| formula | case | theory | remark | net growth per cycle (GPC) of Ru at 400 °C [atoms/nm²] |
|---|---|---|---|---|
| thermal ALD of Ru on Ru(0001) using RuH2(PF3)4 and O3 | doses: 10 Pa for 2 s then 100 Pa for 10 s, with 5 s purges | a mean-field microkinetic model on r2SCAN+rVV10//rev-vdW-DF2 (worse than guessing on published processes) | this model missed its lab check; no growth of Ru, with solid RuO2 favoured; that may be false, as this functional puts deposition too far uphill; the precursor alone deposits more if its residues can form a compound | 0.00 |